formula & space group & case & method & result \\
\hline
Hg$_3$Rh$_4$Hf$_4$ & I4mm, No. 107 & - & r²SCAN+rVV10 & density 14.19 g/cm³; energy above competing phases 95 meV/atom; cohesive energy 5.34 eV/atom; states at Fermi level 0.60 per eV per atom \\
cubic BiO$_2$ & - & (210) facet & DFT (PBE) & surface energy 0.1 J/m2 \\
LuRbSe$_2$ & R$\bar{3}$m, No. 166 & - & r²SCAN+rVV10 & formation energy -2.0 eV/atom \\
Na2ThP2 & P-3m1 & - & DFT (PBE) & volume 25 Å³/atom \\
InP: InP with 1 Si and 2 H added, and 2 In removed, structure fc014e & - & - & r2SCAN meta-GGA & energy from the start -1.66 eV \\
LiAsF$_6$ & P4$_2$/m, No. 84 & - & r²SCAN+rVV10 & volume 12 Å³/atom \\
GaNi$_3$Te$_2$ & P6$_3$/mmc, No. 194 & - & r2SCAN meta-GGA & formation energy -0.3 eV/atom \\
Li$_5$O$_2$Cl & Imm2, No. 44 & ion: Li, by: vacancy, directions: 1 & r²SCAN (on a learned potential's structures, which DFT didn't relax again where its forces were small, with any size correction from that potential's own relaxations) & migration barrier for Li by vacancies 0.11 eV \\
GaSb & - & - & golden rule with model ε(q) on k·p from HSE with spin-orbit coupling, exact exchange interpolated by composition & log10 of the direct electron Auger coefficient Cn -30.83 cm⁶/s \\
defect chalcopyrite CdAl2Te4 & I-4 & - & HSE06+D3 & volume 31 Å³/atom \\
stishovite (SiO2) & P42/mnm & - & r²SCAN+rVV10 & net magnetic moment 0.0 μB/atom \\
RbBaNiF7 & Cc, #9 & - & r²SCAN+U & density 4.45 g/cm³; energy above competing phases 88 meV/atom \\